Computed values

1. Nd2MgTiO6 [P21/c]: r2SCAN volume 12 Å³/atom
2. tetragonal lithium metaborate: perturbation theory (r2SCAN) electronic permittivity, as AMSET was given it 2.8
3. Ca2Pt6As3 [P-62m]: r2SCAN net moment 0.0 μB/atom
4. kesterite Cu2ZnSiTe4, temperature: 300: Boltzmann equation in r2SCAN mean lattice thermal conductivity at 300 K by the Boltzmann equation in r2SCAN 7.89 W/(m K), lattice thermal conductivity in its worst direction at 300 K by the Boltzmann equation in r2SCAN 7.82 W/(m K), ratio of the best direction's lattice thermal conductivity to the worst's at 300 K by the Boltzmann equation in r2SCAN 1.01, mean width of the phonons, as a share of their frequency, in r2SCAN at 300 K 1.1 %